At the LAK on r2SCAN geometries level, an O atom (bonded to 1 In and 2 Ga; 3.50 Å from the defect) at interstitial H (charge +1; as a hydroxyl; nearest metals Ga at 2.4 Å, Zn at 2.6 Å, Ga at 2.6 Å, Ga at 3.1 Å and Zn at 3.1 Å) in InGaZnO4 (amorphous) (remark: such values missed their lab check; a learned potential made the glass) shows a ¹⁷O NMR quadrupolar coupling parameter C_Q of 4.93 MHz.
At the binary-encounter-Bethe (BEB) theory on Hartree-Fock orbitals with an ωB97M-V threshold level, gaseous SiCl2(PMe3) (name: dichloro(trimethylphosphine)silicon) (remark: not checked against measurements) shows a total electron ionization cross section at 8 eV of 0.0599 Å², a total electron ionization cross section at 10 eV of 0.768 Å², a total electron ionization cross section at 12 eV of 1.60 Å², a total electron ionization cross section at 15 eV of 3.93 Å², a total electron ionization cross section at 20 eV of 8.77 Å² and a total electron ionization cross section at 30 eV of 15.6 Å².
According to LAK + Landauer transport, the Σ9 (111)/(-1-15)[1-10] asymmetric tilt grain boundary in fluorite CoSi2 (remark: the same calculation in r2SCAN missed its lab check on pure metals' clean boundaries) has a specific resistance of 1.78 fΩ m², a ⟨R⟩ for electrons impinging from the (111) grain of 59.6 %, a ⟨R⟩ for electrons impinging from the (-1-15) grain of 58.0 % and an area-normalized Landauer conductance of 0.3304 ×10¹⁵ S/m².
According to r2SCAN+rVV10, HfO2:Sn (Pca2₁, Sn on 6.25% of cation sites) (no applied stress, random alloy modelled by one Hf30Sn2O64 SQS, single-domain, axis convention: 1 the longest axis, 3 parallel to P on the fluorite-referenced branch) (remark: not checked against measurements) has a C44 of 98 GPa, a C55 of 94 GPa and a C66 of 139 GPa.
According to HSE06 on r2SCAN geometries, an O atom (bonded to 2 In and 1 Ga at 1.81 to 2.15 Å) (the higher in coupling of 2 such) in a-InGaZnO (In:Ga:Zn = 3:2:1) (quenched, defect-free, sample ID 1) (remark: such values missed their lab check; a learned potential made the glass) has a ¹⁷O NMR quadrupolar coupling parameter C_Q of 5.06 MHz.
According to ωB97X-D3(BJ), gaseous Si(CH3)3(cyclo[NSiH2NHSiH2]) has an electric dipole magnitude of 0.30 D.
At the B3LYP-D4/C-PCM level, the first intermediate in the aqueous cleavage of the Ge-H bond of Ge(GeH3)F2-H (a cluster model of germanium) by F⁻ (3 further explicit waters, etchant at 1 mol/L, associative path; at this point: adduct) shows an internuclear distance of the scissile Ge–H bond to the leaving group of 1.533 Å.
According to transition-state theory on r2SCAN+rVV10, the reaction Hf(OtBu)4 → C16H35HfO4* + H* (by C-H scission; Hf(OtBu)4 = tetrakis(tert-butoxo)hafnium) at a full inhibitor layer of 3-hexyne (bound by hexyne → C6H9* + ½ H2; 3.2 per nm²), less one molecule per cell, on pristine Ru(0001) (A = 1.57 nm², P = 10 Pa) (remark: not checked against measurements; with estimated vibrations) has an Arrhenius activation energy of the reaction from the adsorbed state at 250 °C of 1.22 eV, a log10 of the frequency factor for reaction of the adsorbed molecule in s⁻¹ at 250 °C of 11.4, a base-10 logarithm of the unimolecular rate constant from the adsorbed state in s⁻¹ at 250 °C of -0.4, a common logarithm of the rate coefficient for the reverse process (per second) at 250 °C of 4.4 and a decadic logarithm of the reaction probability per incident molecule at 250 °C of -13.7.